Computed values

With r2SCAN+rVV10, we obtain for the P21/c monoclinic phase of Hf0.5Zr0.5O2 with La dopants on 9.38% of cation sites and P co-dopants on 9.38% (stress-free, one quasi-random Hf13Zr13La3P3O64 cell) an average dynamical charge of La, Born (transverse) of 4.24 e, an average dynamical charge of Hf, Born (transverse) of 5.16 e, an average dynamical charge of Zr, Born (transverse) of 5.22 e, an average dynamical charge of P, Born (transverse) of 4.03 e and an average dynamical charge of O, Born (transverse) of -2.50 e. Calculations on the P21/c monoclinic phase of Hf0.5Zr0.5O2 with La dopants on 6.25% of cation sites and W co-dopants on 3.12% (stress-free, one quasi-random Zr15Hf14La2WO64 cell) with r2SCAN+rVV10 yield an average dynamical charge of La, Born (transverse) of 4.33 e, an average dynamical charge of Hf, Born (transverse) of 5.22 e, an average dynamical charge of Zr, Born (transverse) of 5.29 e, an average dynamical charge of W, Born (transverse) of 6.67 e and an average dynamical charge of O, Born (transverse) of -2.62 e. With r2SCAN+rVV10, we obtain for polar orthorhombic (Pca21) HfO2 with La on 12.5% of the cation sites and Mo on 6.25% of the cation sites (stress-free, one quasi-random Hf26La4Mo2O64 cell) an average dynamical charge of La, Born (transverse) of 4.36 e, an average dynamical charge of Hf, Born (transverse) of 5.25 e, an average dynamical charge of Mo, Born (transverse) of 6.04 e and an average dynamical charge of O, Born (transverse) of -2.59 e.